Simulation summary

formula	space group	case	theory	remark	net spin moment [Bohr magnetons per atom]
VSnS3Se	P21/m	sheet, 2 layers	PBE+D3(BJ)	-	0.14
MnNiAs	F-43m	-	LDA	-	1.33
(010)-oriented MgMnS2 surface	Cm	film 7.3 angstroms in thickness	PBE	not the ground state	1.25
Fe3C	-	(100) film, about 8 Å thick, with Os for the outermost Fe	revPBE	-	1.27
(010)-oriented B27 iron monoboride surface	-	film 8.8 angstroms in thickness	PW91	-	0.70
VSn2S3Se3	Cm	sheet, 1 layer	PBE+D3(BJ)	-	0.07
(100)-oriented Fe3CoNi3 surface	Imm2	film 4.9 angstroms in thickness	PBEsol	-	1.72
MnCrIr6Si8	R3	-	r2SCAN	-	0.20